Crystal	Space group	System	Method	Remark	Result
AuCs5O2Te	No. 123	+1.5% uniaxial deformation along [001], cell otherwise fixed	r2SCAN	doubtful	electron effective mass m* 1.06 m_0
HgTiMg2	No. 123	-	PBEsol+DMFT	-	largest local d moment surviving at long times in the paramagnet 1.065 Bohr magnetons; max. instantaneous d moment 2.064 Bohr magnetons; QP mass enhancement 1.948
stibivanite (Sb2VO5)	C2/c	no spin	r2SCAN	-	energy difference E − EFM (reference initialized as FM) 475.2 meV per V atom
CrW3B4	No. 44	uniaxial strain ∥ [100]: +0.75%	MACE-MPA-0 (machine-learned potential)	-	strain energy per atom 0.739 meV per atom; σ_uniaxial (tensile > 0) 3.147 GPa
Al2PtCo2Ti	No. 38	-	PBEsol	-	E_f -0.69 eV/atom
Bi2FeSrO6	No. 146	+3% uniaxial deformation along [0001], cell otherwise fixed	r2SCAN	-	magnetic moment per atom 0.40 Bohr magnetons per atom
Sn4Pd3NiZr4	No. 42	-	r²SCAN+rVV10	-	cell volume per atom 21.0 Å3/atom
Co2PtSc	No. 123	moments alternating up-down-up-down	WC	-	magnetic moment per atom 0.00 Bohr magnetons per atom
Hf4Ta4Ti7Mn	P-43m	-	SevenNet-l3i5 (machine-learned potential)	-	wavenumber of the lowest-lying optical phonon at the Brillouin zone centre (negative if imaginary) 41.96 cm-1
Al3Co8Mg4Si	No. 221	-	r2SCAN	doubtful	DOS near EF (about ±0.4 eV) 0.466 states/eV per atom
TaHfYO6	No. 163	-	PBE0	-	calculated Eg 6.58 eV
RuLi2Br6	No. 148	-	PBEsol+DMFT	-	largest local d moment surviving at long times in the paramagnet 1.749 Bohr magnetons; max. instantaneous d moment 2.144 Bohr magnetons